Benchmark for Chevrel-phase EuMo6Se8

Lattice constant c. Calculations give 11.94 Å with PBEsol. In the lab it is 12 Å (rhombohedral, hexagonal axes).

Lattice constant a. Calculations give 9.374 Å with PBEsol. Experiment gives 9.51 Å (rhombohedral, hexagonal axes).